Calculated properties

## L12 InAg3
LAK results
density of electronic states g(E) within roughly 0.2 eV on either side of the Fermi level: 0.283 states/eV per atom
average band velocity magnitude at EF: 13.12 10⁵ m/s

## PbCdSe2 (P3m1)
HSE06@PBE results
calculated Eg: 1.51 eV